Simulation summary

| formula | space group | functional | bulk modulus [GPa] |
|---|---|---|---|
| Cu2PdGa | P4/mmm | r²SCAN | 160 |
| HfRh6Ga5 | Cmmm, No. 65 | r²SCAN | 208 |
| CaAg2InS4 | I-42m, No. 121 | r²SCAN | 57 |
| InSbS4 | Imma, No. 74 | r²SCAN | 41 |
| La2ScSnO | P4/mmm | r²SCAN | 70 |
| Ca3ScRh8 | R3m, No. 160 | r²SCAN | 149 |
| Sc5Ir6Al | Immm, No. 71 | r²SCAN | 190 |
| Er3Pd8Sb4 | Fm-3m, No. 225 | r²SCAN | 129 |
| Ti2Mn12P7 | P-6 | r²SCAN | 122 |
| CaMgPd2Ge2 | P-3m1 | r²SCAN | 80 |
| MnFe2Pd9 | P4/mmm, No. 123 | r²SCAN | 179 |
| Sc(NH3)Cl3 | P-1 | r2SCAN+rVV10 | 17 |
| Ba3SiO5 | P-43m, No. 215 | r²SCAN | 81 |
| Mg2Rh4SnGe | P4/mmm, No. 123 | r²SCAN | 174 |
| V3Fe3C | Fd-3m | r²SCAN | 193 |
| Ni3RhPd | P-1 | r²SCAN | 212 |